Calculations on a rhombohedral ZnAlAsSe(11-20) slab [R3m] (4.0 Å film) with GGA-PBEsol yield an electron affinity of 3.3 eV.